According to r2SCAN molecular dynamics, the recoil ejection of GeO from the surface of initially bare Ge(100), with buckled dimers (p(2×2)), then modified (added O: 6.3 per nm²) (kick along the outward normal to the group GeO as a whole with ligands that it shared with its neighbours, which has 1 Ge-O and 1 O-Ge bonds to the surface and whose Ge is outermost, 1.28 nm² cell at 0 K, one trajectory after a recoil of 7.037 eV) has a GeO height at 14.9 fs relative to its initial position of 0.550 Å, a GeO height at 32.14 fs relative to its initial position of 1.03 Å, a GeO height at 56.14 fs relative to its initial position of 1.52 Å, a GeO height at 86.14 fs relative to its initial position of 2.00 Å, a GeO height at 125.14 fs relative to its initial position of 2.51 Å and a GeO height at 170.14 fs relative to its initial position of 3.00 Å.